First-principles data

Task: estimate the rev-vdW-DF2 result for CH3C(C)CH2 adsorbed on Ru(10-15).
Answer: shortest C–Ru bond length between adsorbate and surface 2.04 Å, shortest H–Ru bond length between adsorbate and surface 1.89 Å, maximum C-C bond length within the adsorbate 1.51 Å and length of the longest C-H bond within the adsorbed species 1.19 Å